Computed values

[PBE] CuMnO2 (P-1), -1.5% uniaxial strain along [001]: mean electron mass = 0.94 electron masses
[PBEsol+D3(BJ)] orthorhombic Rb2Se5 (#19) (remark: doubtful: the k-points may have missed a band edge, or a crossing of bands): mean electron mass = 1.02 electron masses
[PBEsol] rhombohedral ordered In0.5Al1.5O3 (#148): mean electron mass = 0.36 electron masses
[PBEsol] rhombohedral Ga5AlN6 (#146), under uniaxial strain of +1% in the [0001] direction, other dimensions fixed: mean electron mass = 0.19 electron masses
[r²SCAN] trigonal GaAl2PAs2 (#156), uniaxial strain ∥ [0001]: -0.75%: mean electron mass = 0.34 electron masses
[LDA] rhombohedral ordered Mg0.6Zn0.4O (#166), (0001) biaxial strain, ε = -1.5%: mean electron mass = 0.30 electron masses
[PBE] Y2CdS4 (I-42d): mean electron mass = 0.41 electron masses
[PBE] CaPbSn2O6 (Amm2), at 2 GPa: mean electron mass = 0.53 electron masses
[PBE] orthorhombic ordered Ge0.5Si0.5O2 (#44), external pressure of 2.5 GPa: mean electron mass = 0.63 electron masses
[PBE] tetragonal NaBiSSe (#109): mean electron mass = 0.12 electron masses
[PBE] triclinic Si3GeN4SeO (#1) (remark: doubtful): mean electron mass = 0.73 electron masses
[PBEsol] monoclinic ordered Hg0.5Zn0.5S (#8), +1.6% (001) biaxial strain, out-of-plane dimension fixed: mean electron mass = 0.05 electron masses
[r²SCAN] Sn2TiGeS4Se4 (C2), on the lattice of Sn2SiGeS4Se4: mean electron mass = 0.92 electron masses
[PBE] monoclinic ordered Hf0.5Ti0.5O2 (#4) (remark: doubtful): mean electron mass = 2.34 electron masses
[LDA] orthorhombic SrPbTi2O6 (#25) (remark: doubtful): mean electron mass = 0.68 electron masses
[PBE+D3] orthorhombic ordered SnS1.5Se0.5 (#46), (001) biaxial strain, ε = -1%: mean electron mass = 0.36 electron masses
[PBE] tetragonal Sc2ReO5 (#85), at the lattice parameters of Y2ReO5 (remark: doubtful): mean electron mass = 1.52 electron masses
[LDA] trigonal Y2InN3 (#164), at the lattice parameters of Sc2InN3 (remark: doubtful: the gap is so narrow that the bands may be inverted): mean electron mass = 0.16 electron masses
[GFN1-xTB (tight binding)] SnSi3C4 (P-43m), +1.6% uniaxial strain along [111]: mean electron mass = 0.52 electron masses
[PBE] cubic PbTiO3 (remark: doubtful): mean electron mass = 0.70 electron masses
[revTPSS] monoclinic YAlN2 (#12): mean electron mass = 0.31 electron masses
[LDA] monoclinic Ga4B3P7 (#8), uniaxial strain ∥ [001]: -1.5%: mean electron mass = 0.35 electron masses
[PBE] Cd2V2O7 (C2/m): mean electron mass = 1.47 electron masses
[r2SCAN+D4] alpha-Bi2SeO5, (100) biaxial strain, ε = -4.5%: mean electron mass = 0.67 electron masses